According to r2SCAN+rVV10, the band of the bend of SH bonded to Ge (4 modes per cell) on Ge(100)-(2×1), with one SH and one H on each dimer, and every SH on the same side of the row (1.3 nm² cell) has a position of the band's lowest-lying mode in the harmonic approximation of 697 cm⁻¹ and a harmonic vibrational frequency of the band's highest mode of 753 cm⁻¹.

According to r2SCAN+rVV10, the band of the rock of CH3 bonded to Si (mixed with the antisymmetric Si-C stretch of CH3 bonded to Si; the 3rd highest in wavenumber of 3 such; 3 modes per cell) at the reacting site after the step O-H* + SiMe3(NMe2) → O-SiMe3* + HNMe2 on Si(100)-(2×1) with 0.5 ML OH and 0.5 ML H (one of each on every dimer, OH all on one side of the row) (1.2 nm² cell) (remark: the product may have lower forms) has a position of the band's lowest-lying mode in the harmonic approximation of 664 cm⁻¹ and a harmonic vibrational frequency of the band's highest mode of 688 cm⁻¹.